Cl_O in amorphous In-Ga-Zn-O (In:Ga:Zn = 1:3:2), oxygen position formerly bound to one gallium (1.89 Å) and three zinc atoms (1.99, 1.99, 2.00 Å) | HSE06 (relaxed in HSE06) (remark: a learned potential made the glass; not checked against measurements; one site in one model; includes a lasting rearrangement of the glass) | reaction energy of filling the O vacancy (negative if favourable) (from ½Cl2, charge 0 when empty and +1 when filled, Fermi level at the conduction band minimum) -1.79 eV | reaction energy of filling the O vacancy (negative if favourable) (from ½Cl2, charge +2 when empty and +1 when filled, Fermi level at the conduction band minimum) -1.43 eV
F occupying the oxygen site in underdense a-InGaZnO₄ (ρ = 5.53 g cm⁻³), original O-site coordination: 1 Zn + 2 In at 1.96, 2.05 and 2.07 Å, respectively | HISS (remark: a learned potential made the glass; not checked against measurements; one site in one model) | reaction energy of filling the O vacancy (negative if favourable) (from ½F2, charge 0 when empty and +1 when filled, Fermi level at the conduction band minimum) -4.28 eV | reaction energy of filling the O vacancy (negative if favourable) (from ½F2, charge +2 when empty and +1 when filled, Fermi level at the conduction band minimum) -5.92 eV
Cl-for-O substitution in amorphous Ga-Zn oxide with 2 Ga to every 1 Zn, O site, d(Ga–O) = 1.86, 1.92, 2.02 Å in the defect-free cell | HISS (remark: a learned potential made the glass; not checked against measurements; one site in one model) | reaction energy of filling the O vacancy (negative if favourable) (from ½Cl2, charge 0 when empty and +1 when filled, Fermi level at the conduction band minimum) -1.65 eV | reaction energy of filling the O vacancy (negative if favourable) (from ½Cl2, charge +2 when empty and +1 when filled, Fermi level at the conduction band minimum) -2.69 eV
N-for-O substitution in amorphous In-Zn oxide with 1 In to every 5 Zn, at an O site with original Zn–O bonds of 1.98 and 2.01 Å and In–O bonds of 2.16 and 2.23 Å | r²SCAN (remark: a learned potential made the glass; not checked against measurements, and a related check on crystals missed; one site in one model) | reaction energy of filling the O vacancy (negative if favourable) (from ½N2, charge 0 when empty and -1 when filled, Fermi level at the conduction band minimum) 0.31 eV | reaction energy of filling the O vacancy (negative if favourable) (from ½N2, charge +2 when empty and -1 when filled, Fermi level at the conduction band minimum) 0.72 eV
N_O in amorphous In-Ga-Zn-O (In:Ga:Zn = 2:3:1), O site originally coordinated by two Ga at 1.84 and 1.85 Å and one In at 2.16 Å | HSE06 (relaxed in HSE06) (remark: a learned potential made the glass; not checked against measurements, and a related check on crystals missed; one site in one model) | reaction energy of filling the O vacancy (negative if favourable) (from ½N2, charge 0 when empty and -1 when filled, Fermi level at the conduction band minimum) -0.46 eV | reaction energy of filling the O vacancy (negative if favourable) (from ½N2, charge +2 when empty and -1 when filled, Fermi level at the conduction band minimum) -0.96 eV
single F-for-O substitution in amorphous-phase In₂O₃, site average | HSE06 (relaxed in HSE06) (remark: a learned potential made the glass; not checked against measurements; the sites that gave a value needn't be typical) | reaction energy of filling the O vacancy (negative if favourable) (from ½F2, charge +2 when empty and +1 when filled, Fermi level at the conduction band minimum) -3.92 eV
F_O in amorphous In-Ga-Zn-O (In:Ga:Zn = 1:2:1), O site, d(O–Zn) = 1.93, 1.94, 2.01 Å and d(O–Ga) = 2.02 Å in the defect-free cell | r²SCAN (remark: a learned potential made the glass; not checked against measurements; one site in one model) | reaction energy of filling the O vacancy (negative if favourable) (from ½F2, charge 0 when empty and +1 when filled, Fermi level at the conduction band minimum) -4.95 eV | reaction energy of filling the O vacancy (negative if favourable) (from ½F2, charge +2 when empty and +1 when filled, Fermi level at the conduction band minimum) -4.27 eV
F_O in amorphous In-Ga-Zn-O (In:Ga:Zn = 1:3:6), O site with initial bond lengths O–In = 2.12, 2.29, 2.41 Å and O–Zn = 2.15 Å | HSE06 (relaxed in HSE06) (remark: a learned potential made the glass; not checked against measurements; one site in one model) | reaction energy of filling the O vacancy (negative if favourable) (from ½F2, charge 0 when empty and +1 when filled, Fermi level at the conduction band minimum) -4.27 eV | reaction energy of filling the O vacancy (negative if favourable) (from ½F2, charge +2 when empty and +1 when filled, Fermi level at the conduction band minimum) -4.35 eV